Computed values

rev-vdW-DF2 with spin-orbit coupling gives a van der Waals heterobilayer of ZnCl₂ (CdI₂ structure) on HfS₂, antiparallel, in AbC BaC stacking (bottom-up stacking notation, uppercase anions, strained into a commensurate 1×1 cell) (remark: not checked against measurements) a VBM at Γ relative to the vacuum level above of -6.335 eV, a layer 1 contribution to the VBM (layers counted from the bottom) of 100 %, a layer 2 contribution to the VBM (layers counted from the bottom) of 0.00 %, an energy of the conduction band bottom at M with the top-side vacuum level set to zero of -5.329 eV, a layer-resolved CBM weight (layer 1, numbered bottom to top) of 100 % and a layer-resolved CBM weight (layer 2, numbered bottom to top) of 0.00 %. rev-vdW-DF2 predicts that monolayer PtSSe on monolayer SnS₂, S-Pt-Se from the bottom, in AbC BcA stacking (bottom-up stacking notation, uppercase anions, strained into a commensurate 1×1 cell) (remark: not checked against measurements) has an absolute VBM position (referenced to the vacuum above) of -5.589 eV and a conduction-band minimum (CBM) measured from the upper-surface vacuum level of -4.768 eV. r2SCAN predicts that Ru substituting for Sc at the coincidence interface of Al3Sc(111) with Ru(0001) (energetically most stable site, one solute per 0.87 nm², matched 3:13 in surface cells, 16.1° rotated, Ru at 2.7% and 2.7% strain) (remark: an idealized interface, with no sites tried inside the Ru) has a d_min(Ru-Al) at the Ru solute of 2.57 Å, a distance between the ruthenium solute and its closest ruthenium neighbor of 2.97 Å, a Bader charge of the ruthenium solute of -2.72 e and a ruthenium solute atomic volume from Voronoi analysis of 15.0 Å³. harmonic transition-state theory on RPBE//rev-vdW-DF2 predicts that Si₂H₆(ads) → SiH₃SiH₂(ads) + H(ads) on Rh(211) at a Cl precoverage of 5.6 nm⁻² (supercell area of 1.07 nm²) (remark: a bond is so stretched that an adsorbate may be little more than its pieces; an adsorbed state may be short-lived; the saddle has no imaginary mode on a rigid slab; the saddle is mainly another motion than the bond's breaking) has a log10 k_b (s⁻¹ per site, unit coverages) at 300 °C of 1.6. BEEF-vdW on rescaled rev-vdW-DF2 geometries predicts that the O-covered W(110) surface (oxygen coverage 5.3 nm⁻²) (remark: the same calculation in rev-vdW-DF2 missed its lab check on pure metals) has a reaction energy per O atom for H₂O(g) → O* + H₂(g), negative if exothermic of -1.71 eV. HSE06 predicts that Os on Al's site in alpha-Al2O3 (R-3c) (charge +2, spin 3/2, about C3 symmetry, nucleus: O with 3 Al at 1.90 to 2.07 Å and 1 Os at 1.91 Å, 1.91 Å from the atom with the most spin, mean of 3 alike) has a ¹⁷O hyperfine coupling (A_xx + A_yy + A_zz)/3 of -4.35 MHz, a ¹⁷O anisotropic HFCC A_aniso (A∥ = A_iso + 2A_aniso) of 5.11 MHz, an e²qQ/h for ¹⁷O of -3.67 MHz, a η_Q of 0.64, a Voronoi atomic spin population ρ of 0.176 electrons and an integrated s spin density inside the atomic PAW sphere of 0.002 electrons. PBEsol predicts that polar orthorhombic Hf₀.₅Zr₀.₅O₂ (Pca2₁) with N on 3.12% of anion sites, charge-compensated by vacancies on 1.56% of O sites ((111) thin film, in-plane biaxial strain -2%, one Hf₁₆Zr₁₆O₆₁N₂ quasirandom supercell, homogeneous ferroelectric switching along the Pbcm path in which O²⁻ penetrates the cation planes) (remark: the same calculation in r2SCAN+rVV10 missed its lab check; real films switch at far lower fields) has an intrinsic E_c from the steepest slope of the path (forward) of 18.2 MV/cm and a theoretical intrinsic coercivity from the steepest slope of the polarization-reversal path, backward of 18.3 MV/cm. PBEsol on r2SCAN geometries gives Ni-site K in amorphous Ni₆₀Nb₄₀ (average over sites) (remark: not checked against measurements; a learned potential made the glass; only 2 sites gave a value) a formation energy of the substitutional atom, bulk K and Ni references of 5.69 eV. ωB97X-D3(BJ) predicts that the reaction ReCl₅(g) + Si₂H₆(g) → Re(SiH₃)Cl₄(g) + SiH₃Cl(g) has an entropy change of the reaction at 298 K and 1 bar of 19.8 J/(mol K) and a ΣZPE(products) − ΣZPE(reactants) of 1.9 kJ mol⁻¹. LAK on r2SCAN geometries predicts that a Zn atom (bonded to 4 O; 3.85 Å from the defect) at an O vacancy holding one H (charge +1; as H on metal; the missing O was bonded to 3 In and 1 Zn; nearest metals In at 2.2 Å, In at 2.3 Å, Zn at 2.5 Å, In at 2.6 Å and Ga at 3.3 Å) in amorphous phase of In-Ga-Zn-O with 4:1:1 cation stoichiometry (remark: such values missed their lab check; a learned potential made the glass) has a ⁶⁷Zn NQCC (C_Q) of -30.5 MHz. r2SCAN+rVV10 predicts that antipolar orthorhombic (Pbca) ZrO2 with Sc on 12.5% of the cation sites and compensating vacancies on 3.12% of the O sites (clamped to the polar phase's (001) plane at -2% biaxial strain, in its own lowest orientation, one quasi-random Zr28Sc4O62 cell) (remark: not checked against measurements; the polar phase is strongly distorted) has a film energy relative to the polar orthorhombic phase (Pca2_1) film of -33.8 meV per formula unit. PBEsol predicts that the band of the Si-O stretch of OH bonded to Si (mixed with the bend of OH bonded to Si; motion of the slab's own bonds; the lower in wavenumber of 2 such; 2 modes per cell) at the reacting site after the step O-H* + MoOCl4 → O-MoOCl3* + HCl on α-cristobalite SiO2(101) with 4.9 single silanols per nm² (1.6 nm² cell) (remark: not checked against measurements; the product may have lower forms; less sure, as it couples to atoms that were held; rough, from few k-points) has a per-cell infrared absorption intensity summed over x and y in the surface plane of 820 km/mol.